Computed values

When DySBr in No. 59 is calculated with r²SCAN+rVV10 with independent particles and HSE06's gap, the Abbe number is 18.2, the spread of the onset of absorption between polarisations is 0.18 eV, the electronic permittivity by independent particles is 4.50, the limiting solar efficiency of a film 500 nm thick is 0.0 % and the absorption coefficient at 589 nm is 0.00 per μm. We ran GW (G0W0@r²SCAN) on BeSiS3 in No. 111 and found that its theoretical band gap is 4.2 eV.